Simulation summary

At the r2SCAN + transition-state theory with r2SCAN vibrations level, Pd2Si in P-62m (stoichiometric crystal) (remark: this method missed its lab check on diffusion in compounds; the vibrations may not be converged with the k-points; a lower path may exist; may depend on the cell's size; the crystal distorts easily, so it may depend on the cell; may be far off, as the crystal is nearly unstable) shows a common logarithm of the basal-plane net-transport diffusivity (not the tracer value) of silicon in cm²/s at 100 °C of -44.9, a common logarithm of the basal-plane net-transport diffusivity (not the tracer value) of silicon in cm²/s at 300 °C of -30.7, a common logarithm of the basal-plane net-transport diffusivity (not the tracer value) of silicon in cm²/s at 400 °C of -26.6 and a D_0 of Si for net transport (not tracer), ⟂ c of 0.0002 cm²/s.